First-principles data

amorphous HfO<sub>2</sub> surface bearing 6.7 OH groups per nm², (cyclopentadienyl)tris(dimethylamido)hafnium adsorbed on a full inhibitor layer of 1-octanethiol (bound by OctSH + OH* → C8H17S* + H2O; 4.2 per nm²), 1.19 nm² cell
functional: HSE06-D3(BJ)//r²SCAN+rVV10
remark: not checked against measurements; one patch of a glass that a learned potential made
energy of molecular adsorption, with negative values meaning bound: -0.67 eV

amorphous SiO<sub>2</sub> surface bearing 4.1 OH groups per nm², reaction O-H* + Mo(MeCp)(CO)2(NO) → O-Mo(CO)2(NO)* + MeCpH (Mo(MeCp)(CO)2(NO) = dicarbonyl(methylcyclopentadienyl)(nitrosyl)molybdenum) at a full inhibitor layer of (dimethylamino)trimethylsilane (bound by SiMe3(NMe2) + H* → SiC3H9* + C2H7N; 2.8 per nm²), 1.45 nm² cell
functional: r²SCAN+rVV10
remark: not checked against measurements; a higher saddle may lie on the way; a structure isn't fully relaxed; from a constrained structure, not a true saddle; one patch of a glass that a learned potential made; the slab has a lower form
transition-state energy relative to the separated reactants: 3.01 eV
activation barrier from the adsorbed state: 3.58 eV
ΔE<sub>TS</sub> = E<sub>TS</sub>(with inhibitor) − E<sub>TS</sub>(without inhibitor), best site on each surface: 2.39 eV